Computed values

r2SCAN meta-GGA predicts that trigonal La<sub>3</sub>In<sub>2</sub>Ga (space group #164) (-1.5% [11-20] uniaxial strain) has a lowest optical phonon at the zone centre (negative if imaginary) of 58.35 cm⁻¹.
r²SCAN+D4 gives tetragonal LiZn<sub>2</sub>GaS<sub>4</sub> (space group #121) a lowest optical phonon at the zone centre (negative if imaginary) of 102.3 cm⁻¹, a mean electronic relative permittivity of 5.038, a long-wavelength refractive index (mean over directions) of 2.244 and a birefringence (extraordinary less ordinary index) of 0.026.
DFT (PBEsol) gives trigonal ordered Na<sub>0.5</sub>Li<sub>0.5</sub>TaS<sub>2</sub> (space group #164) (-0.5% biaxial strain parallel to (0001)) a lowest optical phonon at the zone centre (negative if imaginary) of 45.63 cm⁻¹.
HSE06 hybrid DFT gives orthorhombic Sc<sub>4</sub>In<sub>2</sub>AsTe (space group #65) a lowest optical phonon at the zone centre (negative if imaginary) of 63.42 cm⁻¹.
PET-OMAD-S (machine-learned potential) predicts that orthorhombic B<sub>5</sub>N<sub>3</sub>PAs (space group #44) has a lowest optical phonon at the zone centre (negative if imaginary) of 146.1 cm⁻¹.
rigid-ion Morse (force field) gives tetragonal Ba<sub>2</sub>Sc<sub>2</sub>O<sub>5</sub> (space group #123) (at 3 gigapascals) a lowest optical phonon at the zone centre (negative if imaginary) of 87.64 cm⁻¹.
r2SCAN meta-GGA predicts that tetragonal cadmium diarsenide (CdAs<sub>2</sub>) (space group #98) has a lowest optical phonon at the zone centre (negative if imaginary) of 51.37 cm⁻¹.
PET-OMAD-S (machine-learned potential) gives orthorhombic AgCuAl<sub>6</sub> (space group #65) a lowest optical phonon at the zone centre (negative if imaginary) of 87.37 cm⁻¹.
PET-OMat-S (machine-learned potential) predicts that orthorhombic ordered BaS<sub>0.2</sub>Se<sub>0.8</sub> (space group #71) has a lowest optical phonon at the zone centre (negative if imaginary) of 48.84 cm⁻¹.
r2SCAN meta-GGA predicts that Sr4Cd4SiGe3 (space group I4mm) (on the lattice of Ca4Cd4SiGe3) has a lowest optical phonon at the zone centre (negative if imaginary) of 71.37 cm⁻¹.
r2SCAN meta-GGA gives orthorhombic ordered Mg<sub>0.5</sub>Cd<sub>0.5</sub>Se<sub>0.5</sub>S<sub>0.5</sub> (space group #25) (-2.25% biaxial strain parallel to (001)) a lowest optical phonon at the zone centre (negative if imaginary) of 37.41 cm⁻¹.
HSE06 hybrid DFT predicts that tetragonal ordered Ba<sub>0.5</sub>Ca<sub>0.5</sub>Au (space group #123) has a lowest optical phonon at the zone centre (negative if imaginary) of 54.34 cm⁻¹.
CHGNet 0.3.0 (machine-learned potential) predicts that triclinic trizinc divanadate (Zn<sub>3</sub>V<sub>2</sub>O<sub>8</sub>) (space group #2) has a lowest optical phonon at the zone centre (negative if imaginary) of 37.63 cm⁻¹.
r2SCAN meta-GGA gives cubic TaAlCu<sub>4</sub> (space group #216) a lowest optical phonon at the zone centre (negative if imaginary) of 70.58 cm⁻¹.
HSE06 hybrid DFT predicts that rhombohedral Nb<sub>2</sub>V<sub>3</sub>Al (space group #166) (biaxially strained by +2.4% in the (11-20) plane, cell otherwise fixed) has a lowest optical phonon at the zone centre (negative if imaginary) of 135.0 cm⁻¹.
DFT (PBEsol) predicts that orthorhombic calcium disulphide (CaS<sub>2</sub>) (space group #71) has a lowest optical phonon at the zone centre (negative if imaginary) of 124.9 cm⁻¹.
HSE06 hybrid DFT gives monoclinic K<sub>2</sub>Tl<sub>3</sub>InI<sub>6</sub> (space group #5) a lowest optical phonon at the zone centre (negative if imaginary) of 25.25 cm⁻¹.
HSE06+D3(BJ) predicts that monoclinic As<sub>4</sub>Se<sub>5</sub> (space group #11) has a lowest optical phonon at the zone centre (negative if imaginary) of 26.58 cm⁻¹.
DFT (PBEsol) gives Ag2InAuSn2 (space group P-4m2) a lowest optical phonon at the zone centre (negative if imaginary) of 27.86 cm⁻¹.
MACE-MPA-0 (machine-learned potential) gives Ga3AlNSb3 (space group Cm) a lowest optical phonon at the zone centre (negative if imaginary) of -76.04 cm⁻¹.
r2SCAN meta-GGA gives orthorhombic MgLi<sub>2</sub>SiSe<sub>4</sub> (space group #31) a lowest optical phonon at the zone centre (negative if imaginary) of 51.97 cm⁻¹, a mean electronic relative permittivity of 4.450 and a long-wavelength refractive index (mean over directions) of 2.110.
r2SCAN meta-GGA predicts that orthorhombic MgGeAsP (space group #24) has a lowest optical phonon at the zone centre (negative if imaginary) of 94.45 cm⁻¹, a mean electronic relative permittivity of 9.143 and a long-wavelength refractive index (mean over directions) of 3.024.
PET-OMat-S (machine-learned potential) gives monoclinic vanadium(V) sulfide (V<sub>2</sub>S<sub>5</sub>) (space group #15) (constrained to the Ta<sub>2</sub>S<sub>5</sub> lattice) a lowest optical phonon at the zone centre (negative if imaginary) of 38.54 cm⁻¹.
r2SCAN meta-GGA gives orthorhombic ordered Sn<sub>0.6</sub>Ge<sub>0.4</sub> (space group #44) a lowest optical phonon at the zone centre (negative if imaginary) of 38.75 cm⁻¹.